Calculated properties

amorphous mixed oxide of indium, gallium and zinc in the atomic proportions 4:1:1, In atom (bonded to 6 O; to 5 O without the defect; 3.92 Å from the defect) at an O vacancy holding one H (charge +1; as H on metal; the missing O was bonded to 4 In; nearest metals In at 2.1 Å, In at 2.2 Å, In at 2.3 Å, In at 2.8 Å and In at 3.8 Å) / HSE06 on r2SCAN geometries (remark: such values missed their lab check, which had only other elements; a learned potential made the glass) / ¹¹⁵In nuclear quadrupole coupling constant (C_Q): 224 MHz
amorphous In-Zn oxide (In:Zn = 2:1), In atom (bonded to 6 O; 3.44 Å from the defect) at interstitial H (charge -1; as H on metal; nearest metals In at 1.7 Å, Zn at 1.8 Å, In at 2.1 Å, In at 3.3 Å and In at 3.4 Å) / HSE06 on r2SCAN geometries (remark: such values missed their lab check, which had only other elements; a learned potential made the glass; usually not the lowest form at this charge) / ¹¹⁵In nuclear quadrupole coupling constant (C_Q): 144 MHz
amorphous In-Ga mixed oxide with a molar In-to-Ga ratio of 3:1, In atom (bonded to 5 O; 3.79 Å from the defect) at interstitial H (charge +1; as a hydroxyl; nearest metals Ga at 2.4 Å, In at 2.6 Å, In at 2.7 Å, In at 2.9 Å and In at 3.1 Å) / LAK on r2SCAN geometries (remark: such values missed their lab check, which had only other elements; a learned potential made the glass) / ¹¹⁵In nuclear quadrupole coupling constant (C_Q): -121 MHz
amorphous In-Zn mixed oxide with a molar In-to-Zn ratio of 5:1, In atom (bonded to 4 O; 3.63 Å from the defect) at an O vacancy (charge 0; the missing O was bonded to 3 In; nearest metals In at 1.8 Å, In at 1.9 Å, In at 2.2 Å, Zn at 3.4 Å and Zn at 3.5 Å) / HSE06 on r2SCAN geometries (remark: such values missed their lab check, which had only other elements; a learned potential made the glass; it may ionize in a larger cell; includes a lasting rearrangement of the glass) / ¹¹⁵In nuclear quadrupole coupling constant (C_Q): 284 MHz
amorphous mixed oxide of indium, gallium and zinc in the atomic proportions 3:1:1, In atom (neighbours O at 2.07, 2.08 and 2.09 Å; H at 1.71 Å; nearest metal Zn at 3.05 Å; 1.71 Å from the defect) at an O vacancy holding one H (charge -1; as H on metal; the missing O was bonded to 3 In and 1 Ga; nearest metals Ga at 1.6 Å, In at 1.8 Å, In at 2.3 Å, In at 2.7 Å and In at 3.4 Å) / r²SCAN (remark: such values missed their lab check, which had only other elements; a learned potential made the glass; metals trap two of the electrons, and in HSE06 such forms are almost never as stable as charge +1) / ¹¹⁵In nuclear quadrupole coupling constant (C_Q): -282 MHz / asymmetry ηQ of the quadrupole coupling tensor: 0.19